Calculated properties

InGaZnO4 in P2/m, vacancy of In, with its cations ordered, on the In site with 6 O neighbours at a mean 2.19 Å, net spin 1 μB at charge -2 and 0 μB at charge -3 by HSE (remark: the carrier changes its orbital on the way; from an extrapolated curve; such barriers missed their lab check, and real ones can be far lower) -> classical barrier for hole capture at charge state -3 (configuration-coordinate diagram) 0.06 eV
aqueous conversion of [Zn(C2H3N4)(H2O)5]⁺ (octahedral, singlet, ligand bound by 1 ring N) to [Zn(C2H4N4)(OH)(H2O)2]⁺ (tetrahedral, singlet, ligand bound by 1 ring N, protonated at ring N), balanced by liquid water; ligand, in any protonation state: 3-amino-1,2,4-triazole by ωB97M-V/SMD//B3LYP-D4 with no outer waters (remark: not checked against measurements) -> standard ΔG at 25 °C -10.5 kJ/mol
amorphous In-Ga-Zn-O (In:Ga:Zn = 2:1:3), Ga atom (bonded to 4 O; to 5 O without the defect; 2.29 Å from the defect) at an O vacancy holding one H (charge +1; as H on metal; the missing O was bonded to 2 In, 1 Ga and 1 Zn; nearest metals In at 2.1 Å, In at 2.3 Å, Ga at 2.3 Å, Zn at 3.0 Å and Zn at 3.4 Å) by r²SCAN (remark: not checked against measurements; a learned potential made the glass; without the cell's charged background, about 0.2 eV higher per unit of positive charge; with the core hole its sign may differ) -> initial-state ΔBE(Ga 1s) vs. the Ga mean in the defect-free film 0.06 eV, Ga 1s BE shift (initial state only, same atom, defective minus pristine) 0.22 eV
HfO₂ (amorphous, 6.7 surface OH per nm²), surface O atom (bonded to O and 2 Hf; 2.2 Å below the adsorbate-free surface's top heavy atom) beside reacted F2 (split into 2 × F (on Hf)), coverage 0.84 per nm² by r²SCAN ΔSCF on r²SCAN+rVV10 geometries (remark: its lab check passed, but had no case like this; one small patch, and a learned potential made the glass; other products may be lower; less sure, as electrons probably drifted into a level that the hole pulls down) -> O 1s XPS binding energy referred to the vacuum level of the surface before adsorption and calibrated to a single measured peak 537.30 eV, O 1s BE shift from the substrate signal 2.95 eV, final-state relaxation term in BE(O 1s) − BE(substrate O 1s) 0.45 eV
hexagonal Be in P6₃/mmc, 1/3[-12-10](10-11) slip by LDA on r²SCAN geometries (remark: not checked against measurements) -> unstable stacking fault energy γ_usf with relaxation only normal to the slip plane 1818 mJ/m²
amorphous indium zinc oxide with an atomic In:Zn ratio of 1:3, Zn atom (bonded to 4 O; 3.57 Å from the defect) at interstitial H (charge -1; as H on metal; nearest metals Zn at 1.7 Å, Zn at 1.8 Å, In at 2.7 Å, Zn at 2.7 Å and Zn at 2.9 Å) by r²SCAN (remark: such values missed their lab check; a learned potential made the glass; usually not the lowest form at this charge) -> C_Q (e²qQ/h) of ⁶⁷Zn -25.1 MHz, EFG tensor asymmetry 0.89
adsorbate-free Ru(0001), surface Ru atom (bonded to H and 9 Ru, and to B of the adsorbate; 0.1 Å above the adsorbate-free surface's top heavy atom; one of 3 alike) beside reacted B2H6 (split into B2H5 (on Ru) and H (on Ru)), coverage 0.99 per nm² by r²SCAN+rVV10 (remark: other products may be lower) -> d(Ru–H) 1.79 angstrom, lower end of the Ru–Ru bond-length range 2.63 angstrom, maximum Ru–Ru bond length 2.74 angstrom, Ru(surface)-B(adsorbate) bond distance 2.34 angstrom
gas-phase reaction HfCpCl3 + Si(OSiH3)3 → HfCpCl2 + SiCl(OSiH3)3, second reactant: a molecular model of an E′ centre, which is a threefold Si with an unpaired electron; surface modeled: silica by ωB97X-D3(BJ) -> entropy of the doublet transition state relative to the separated reactants at 298 K and 1 bar -227.9 J/(mol K), ΔZPE‡ (doublet, relative to separated reactants) 5.7 kJ/mol
amorphous In-Ga-Zn-O (In:Ga:Zn = 1:1:2), Zn atom (bonded to 4 O; 3.62 Å from the defect) at an O vacancy (charge +2; the missing O was bonded to 1 Ga and 2 Zn; nearest metals Zn at 2.4 Å, Zn at 2.5 Å, Ga at 3.0 Å, Zn at 3.6 Å and Zn at 3.6 Å) by LAK on r²SCAN geometries (remark: such values missed their lab check; a learned potential made the glass) -> C_Q (e²qQ/h) of ⁶⁷Zn 14.2 MHz
isolated neutral Pd–W atom pair, lowest electronic state found, spin-unrestricted by scalar-relativistic Hartree-Fock (remark: unlike r2SCAN's) -> 2M_S at R = 1.4 Å 4, 2M_S at R = 1.5 Å 4
AlN (10-10) face with all top aluminum sites singly occupied by NH₂ and all top nitrogen sites singly occupied by hydrogen, C atom (in C4H10Al; bonded to 3 H and C; one of 2 alike) of the adsorbed product of the step N-H* + AlEt3 → N-AlEt2* + C2H6, coverage 1.08 per nm² by r²SCAN on r²SCAN+rVV10 geometries (remark: the product may have lower forms) -> ground-state Bader charge of C 0.00 e, Bader charge on C in the core-hole state, including the charge of the hole -1.08 e, number of electrons gained by the adsorbate on core-hole formation from Bader analysis, which overestimates the charge transfer 0.12
gas-phase dissociative electron attachment e⁻ + EtCOOH → CH2C(O)OH + CH3⁻, parent molecule: propionic acid by CCSD(T)//ωB97X-D3(BJ) (remark: not checked against measurements) -> 0 K thermochemical threshold energy 3.62 eV